Simulation summary

intermetallic PdAg2Cu3Sn2 (space group Pm) (-2.4% uniaxial strain parallel to [100]) was studied in PET-MAD-S 1.6 (machine-learned potential), where its energy relative to the unstrained structure equals 2.135 meV per atom and its axial stress under uniaxial loading (tensile positive) equals -1.792 GPa.
Within DFT (r2SCAN), MgMnZnN3 (space group Cc) (spins alternating (001) planes) (remark: doubtful: it includes the strain energy of another functional's geometry) is found to have an E − E_FM (FM-initialized reference) of 62.21 meV per Mn atom.
intermetallic Mn2PtNi5 (space group Pmmm) (-1% uniaxial strain parallel to [100]) was studied in DFT (PBE), where its net magnetization equals 1.15 Bohr magnetons per atom.
Fe4N (iron nitride) (space group Pm-3m) (without spin polarization) was studied in DFT (PBEsol), where its density of states N(E) averaged over approximately E_F ± 0.2 eV equals 2.168 states/eV per atom and its energy relative to the ferromagnetically initialized state equals 247.0 meV per Fe atom.
ordered Sn0.5Ge0.5Se0.25S0.5Te0.25 (space group Pm) (-1.6% uniaxial strain parallel to [001]) was studied in rev-vdW-DF2, where its energy relative to the unstrained structure equals 1.003 meV per atom and its axial stress under uniaxial loading (tensile positive) equals -0.722 GPa.
TaTiCSi (space group R3m) was studied in DFT (PBE), where its average volume per atom equals 13.6 Å³ per atom.
An ultrathin sheet of RhO2 (rhodium oxide) (+1% in-plane biaxial strain) was studied in DFT (PBE), where its lowest zone-center optical phonon frequency (negative if imaginary) equals 433.9 cm-1.
Within DFT (PBE), PbHg2S2Se (space group P3m1) is found to have an average volume per atom of 31.3 Å³ per atom.
K4AgCl5 (potassium silver chloride) (space group Immm) was studied in DFT (PBE), where its ΔE_f equals -1.65 eV/atom.
Within DFT (r2SCAN), BaTeF6 (space group Fdd2) (-2% uniaxial strain parallel to [010]) is found to have an effective mass of electrons of 3.44 m_e.
GaSb2BBi4 (space group P3m1) was studied in revPBE, where its density of states N(E) averaged over approximately E_F ± 0.2 eV equals 0.290 states/eV per atom.
intermetallic MnCoNi6 (space group P4/mmm) was studied in AM05 (remark: doubtful: it includes the strain energy of another functional's geometry), where its ΔE_f equals -0.02 eV/atom.
Within DFT (PBE), YF3 (space group Pm-3m) is found to have a B_0 of 72 GPa.
Within DFT (PBE), intermetallic ScWMn11 (space group Cm) is found to have a calculated E_g sampled on the k-grid (possibly larger than the full-zone gap, set to 0 when less than 0.1 eV) of 0.00 eV.
Al5P4As (space group Imm2) (-2% uniaxial strain along [100]) was studied in DFT (PBEsol) (remark: without LO-TO splitting), where its highest optical phonon frequency at Γ equals 447 cm-1.
rocksalt MgS ((111) biaxial strain, ε = +2.25%) was studied in DFT (PBE), where its hole effective mass m_h* harmonically averaged over directions equals 0.489 m_e.